Calculated properties

Within DFT-r2SCAN, a single iodine impurity atom in Hf2BN (space group Cmcm, no. 63) is found to have a ΔH_sol(I on N site) of 6.79 eV, a solution energy of I on the N site at saturation of 8.18 eV and an I_N defect relaxation volume ΔV_rel of 24.2 Å³.